r2SCAN+rVV10 predicts that a surface Hf atom (bonded to 6 O, and to N of the adsorbate; 3.2 Å below the adsorbate-free surface's top heavy atom) beside intact adsorbed NEt3 on amorphous HfO2 with 6.7 OH per nm² (coverage 0.84 per nm²) (remark: one small patch, and a learned potential made the glass) has a shortest bond length Hf-O of 2.01 Å, a longest bond length Hf-O of 2.29 Å and a bond length Hf-N (to the adsorbate) of 2.78 Å.